Formula & Space group & Case & Functional & Remark & E_form [eV] \\
\hline
ordered Ge0.5Sn0.5O2 & Pmn2_1, no. 31 & Vac_O^× (next to 3 Ge), supercell size: 24 atoms, reference: pure elements & MACE-MPA-0+D3(BJ) (machine-learned potential) & - & 4.56 \\
marcasite ferrous disulfide & - & Cu_i^×, supercell of 24 atoms, under iron-rich conditions & DFT-PBEsol & - & 3.35 \\
CdZnIn4O8 & F-43m & neutral In vacancy, 28-atom cell, from the pure elements & DFT-PBEsol & doubtful & 8.54 \\
Ga2AlSb3 & P3m1 & neutral Ga interstitial, 24-atom cell, from the pure elements & DFT-PBE & doubtful & 1.30 \\